Computed values

[DFT-PBEsol] BaMgPtGe2 (barium magnesium platinum germanide) (I-4m2, #119): elastic stiffness coefficient c33 = 110.1 GPa, elastic stiffness coefficient c44 = 50.19 GPa, VRH Poisson's ratio = 0.261, polycrystalline longitudinal elastic wave velocity vl = 4.020 km s⁻¹, polycrystalline shear wave velocity = 2.285 km s⁻¹, ΘD (elastic) = 271.9 K
[DFT-HSE06] Mg6IrZn intermetallic (I4/mmm, #139): elastic stiffness coefficient c33 = 61.86 GPa, elastic stiffness coefficient c44 = 62.03 GPa, VRH Poisson's ratio = 0.265
[DFT-PBEsol] LaCu6Si2 (lanthanum copper silicide) (P4/mmm, #123): elastic stiffness coefficient c33 = 203.2 GPa, elastic stiffness coefficient c44 = 83.84 GPa, VRH Poisson's ratio = 0.290
[DFT-PBEsol] Ca2RhN2 (calcium rhodium nitride) (I4/mmm, #139): elastic stiffness coefficient c33 = 244.5 GPa, elastic stiffness coefficient c44 = 46.79 GPa, VRH Poisson's ratio = 0.273, polycrystalline longitudinal elastic wave velocity vl = 5.916 km s⁻¹, polycrystalline shear wave velocity = 3.308 km s⁻¹, ΘD (elastic) = 440.8 K
[DFT-PBEsol] Ca2Rh intermetallic (I4/mcm, #140): elastic stiffness coefficient c33 = 85.96 GPa, elastic stiffness coefficient c44 = 15.65 GPa, VRH Poisson's ratio = 0.298, polycrystalline longitudinal elastic wave velocity vl = 4.373 km s⁻¹, polycrystalline shear wave velocity = 2.345 km s⁻¹, ΘD (elastic) = 267.7 K
[DFT-PBEsol] Al7P4As3 (R3): elastic stiffness coefficient c33 = 155.2 GPa, elastic stiffness coefficient c44 = 37.95 GPa, maximum phonon frequency at Γ (simulation cell) = 425.3 cm-1, VRH Poisson's ratio = 0.273, hardness (Vickers, empirical estimate) = 6.487 GPa, polycrystalline longitudinal elastic wave velocity vl = 6.811 km s⁻¹
[DFT-PBEsol] V4ZnAlC2 (vanadium zinc aluminum carbide) (P-6m2, #187): elastic stiffness coefficient c33 = 303.7 GPa, elastic stiffness coefficient c44 = 121.0 GPa, VRH Poisson's ratio = 0.220, polycrystalline longitudinal elastic wave velocity vl = 7.758 km s⁻¹, polycrystalline shear wave velocity = 4.650 km s⁻¹, ΘD (elastic) = 675.2 K
[HSEsol] Zr3Nb2MoN6 (zirconium niobium molybdenum nitride) (P-6m2, #187): elastic stiffness coefficient c33 = 624.4 GPa, elastic stiffness coefficient c44 = 160.9 GPa, VRH Poisson's ratio = 0.264
[DFT-PBEsol] Sc5RuPd4 (P4/mmm): elastic stiffness coefficient c33 = 188.6 GPa, elastic stiffness coefficient c44 = 51.53 GPa, VRH Poisson's ratio = 0.330, polycrystalline longitudinal elastic wave velocity vl = 5.201 km s⁻¹, polycrystalline shear wave velocity = 2.622 km s⁻¹, ΘD (elastic) = 339.9 K
[DFT-PBEsol] Nb2RhCo (P4/mmm): elastic stiffness coefficient c33 = 381.1 GPa, elastic stiffness coefficient c44 = 106.0 GPa, VRH Poisson's ratio = 0.363, polycrystalline longitudinal elastic wave velocity vl = 5.746 km s⁻¹, polycrystalline shear wave velocity = 2.667 km s⁻¹, ΘD (elastic) = 367.1 K
[DFT-PBEsol] Cu2Ni3Ge2 (copper nickel germanide) (R-3m, #166): elastic stiffness coefficient c33 = 242.2 GPa, elastic stiffness coefficient c44 = 37.48 GPa, VRH Poisson's ratio = 0.368, polycrystalline longitudinal elastic wave velocity vl = 5.064 km s⁻¹, polycrystalline shear wave velocity = 2.317 km s⁻¹, ΘD (elastic) = 340.1 K
[DFT-PBEsol] MgScAu2Si2 (P-6m2): elastic stiffness coefficient c33 = 143.9 GPa, elastic stiffness coefficient c44 = 54.43 GPa, VRH Poisson's ratio = 0.283, polycrystalline longitudinal elastic wave velocity vl = 4.760 km s⁻¹, polycrystalline shear wave velocity = 2.617 km s⁻¹, ΘD (elastic) = 336.7 K
[DFT-PBEsol] SrIrGaO6 (P312): elastic stiffness coefficient c33 = 104.5 GPa, elastic stiffness coefficient c44 = 39.25 GPa, VRH Poisson's ratio = 0.324, polycrystalline longitudinal elastic wave velocity vl = 4.968 km s⁻¹, polycrystalline shear wave velocity = 2.535 km s⁻¹, ΘD (elastic) = 354.6 K
[DFT-PBEsol] Al5As6In2Sb (R3m, #160): elastic stiffness coefficient c33 = 120.5 GPa, elastic stiffness coefficient c44 = 27.38 GPa, VRH Poisson's ratio = 0.285, hardness (Vickers, empirical estimate) = 4.634 GPa
[DFT-PBEsol] YSc2Pd4In (R-3m): elastic stiffness coefficient c33 = 171.3 GPa, elastic stiffness coefficient c44 = 31.05 GPa, VRH Poisson's ratio = 0.370, polycrystalline longitudinal elastic wave velocity vl = 4.478 km s⁻¹, polycrystalline shear wave velocity = 2.032 km s⁻¹, ΘD (elastic) = 259.9 K
[DFT-PBEsol] Ba3Bi2Li3Sb (P-62m, #189): elastic stiffness coefficient c33 = 62.86 GPa, elastic stiffness coefficient c44 = 26.97 GPa, maximum phonon frequency at Γ (simulation cell) = 259.7 cm-1, VRH Poisson's ratio = 0.252, polycrystalline longitudinal elastic wave velocity vl = 3.089 km s⁻¹, polycrystalline shear wave velocity = 1.778 km s⁻¹
[rVV10] In3Se4 (indium selenide) (R-3m, #166): elastic stiffness coefficient c33 = 48.41 GPa, elastic stiffness coefficient c44 = 12.76 GPa, VRH Poisson's ratio = 0.304
[DFT-PBEsol] Y3FeAl3Sn2 intermetallic (P-62m, #189): elastic stiffness coefficient c33 = 161.2 GPa, elastic stiffness coefficient c44 = 82.42 GPa, VRH Poisson's ratio = 0.222, polycrystalline longitudinal elastic wave velocity vl = 5.302 km s⁻¹, polycrystalline shear wave velocity = 3.171 km s⁻¹, ΘD (elastic) = 379.3 K
[HISS] BaGa4O7 (barium gallium oxide) (P63/m, #176): elastic stiffness coefficient c33 = 299.5 GPa, elastic stiffness coefficient c44 = 69.69 GPa, VRH Poisson's ratio = 0.297, polycrystalline longitudinal elastic wave velocity vl = 6.742 km s⁻¹, polycrystalline shear wave velocity = 3.626 km s⁻¹, ΘD (elastic) = 518.5 K
[DFT-PBEsol] ordered Ga0.8Al0.2Sb (I-4m2, #119): elastic stiffness coefficient c33 = 80.96 GPa, elastic stiffness coefficient c44 = 38.80 GPa, VRH Poisson's ratio = 0.253, hardness (Vickers, empirical estimate) = 4.667 GPa, polycrystalline longitudinal elastic wave velocity vl = 4.197 km s⁻¹, polycrystalline shear wave velocity = 2.415 km s⁻¹
[DFT-r2SCAN] ZrPtZn (P-62m): elastic stiffness coefficient c33 = 179.7 GPa, elastic stiffness coefficient c44 = 68.73 GPa, VRH Poisson's ratio = 0.352, polycrystalline longitudinal elastic wave velocity vl = 4.534 km s⁻¹, polycrystalline shear wave velocity = 2.164 km s⁻¹, ΘD (elastic) = 279.7 K
[DFT-HSE06] Mg8LaAg4 intermetallic (I4/mmm, #139): elastic stiffness coefficient c33 = 95.99 GPa, elastic stiffness coefficient c44 = 11.04 GPa, VRH Poisson's ratio = 0.351
[DFT-PBEsol] Mo4Ni3 intermetallic (P6/mmm, #191): elastic stiffness coefficient c33 = 548.9 GPa, elastic stiffness coefficient c44 = 95.33 GPa, VRH Poisson's ratio = 0.331
[DFT-PBEsol] Y4ScS4 (yttrium scandium sulfide) (I4/m, #87): elastic stiffness coefficient c33 = 223.4 GPa, elastic stiffness coefficient c44 = 29.22 GPa, VRH Poisson's ratio = 0.281, polycrystalline longitudinal elastic wave velocity vl = 5.739 km s⁻¹, polycrystalline shear wave velocity = 3.167 km s⁻¹, ΘD (elastic) = 378.8 K
[DFT-PBEsol] TaNbN2 (P-3m1): elastic stiffness coefficient c33 = 824.2 GPa, elastic stiffness coefficient c44 = 285.1 GPa, VRH Poisson's ratio = 0.249
[DFT-PBEsol] IrZnGa intermetallic (P-62m, #189): elastic stiffness coefficient c33 = 235.4 GPa, elastic stiffness coefficient c44 = 51.31 GPa, VRH Poisson's ratio = 0.368, polycrystalline longitudinal elastic wave velocity vl = 4.385 km s⁻¹, polycrystalline shear wave velocity = 2.004 km s⁻¹, ΘD (elastic) = 276.6 K
[DFT-r2SCAN] Cs2ZnSnSe4 (cesium zinc tin selenide) (I-42m, #121): elastic stiffness coefficient c33 = 81.70 GPa, elastic stiffness coefficient c44 = 9.90 GPa, VRH Poisson's ratio = 0.264, polycrystalline longitudinal elastic wave velocity vl = 2.798 km s⁻¹, polycrystalline shear wave velocity = 1.584 km s⁻¹, ΘD (elastic) = 163.9 K
[DFT-PBEsol] CsMoTeO6 (P312): elastic stiffness coefficient c33 = 36.07 GPa, elastic stiffness coefficient c44 = 10.06 GPa, VRH Poisson's ratio = 0.318, polycrystalline longitudinal elastic wave velocity vl = 4.008 km s⁻¹, polycrystalline shear wave velocity = 2.072 km s⁻¹, ΘD (elastic) = 263.4 K
[DFT-PBEsol] Ba2AuO4 (barium gold oxide) (I4/mmm, #139): elastic stiffness coefficient c33 = 215.5 GPa, elastic stiffness coefficient c44 = 38.40 GPa, VRH Poisson's ratio = 0.304, polycrystalline longitudinal elastic wave velocity vl = 4.714 km s⁻¹, polycrystalline shear wave velocity = 2.502 km s⁻¹, ΘD (elastic) = 330.4 K
[DFT-HSE06] Ti4Ru5Al intermetallic (P4/mmm, #123): elastic stiffness coefficient c33 = 466.1 GPa, elastic stiffness coefficient c44 = 100.0 GPa, VRH Poisson's ratio = 0.275
[DFT-PBEsol] CNNb2Ta2 (P3m1, #156): elastic stiffness coefficient c33 = 458.5 GPa, elastic stiffness coefficient c44 = 109.5 GPa, VRH Poisson's ratio = 0.291, polycrystalline longitudinal elastic wave velocity vl = 6.049 km s⁻¹, polycrystalline shear wave velocity = 3.285 km s⁻¹, ΘD (elastic) = 458.1 K
[DFT-HSE06] LaYSb (lanthanum yttrium antimonide) (P4/nmm, #129): elastic stiffness coefficient c33 = 137.7 GPa, elastic stiffness coefficient c44 = 32.39 GPa, VRH Poisson's ratio = 0.238, polycrystalline longitudinal elastic wave velocity vl = 4.249 km s⁻¹, polycrystalline shear wave velocity = 2.492 km s⁻¹, ΘD (elastic) = 261.4 K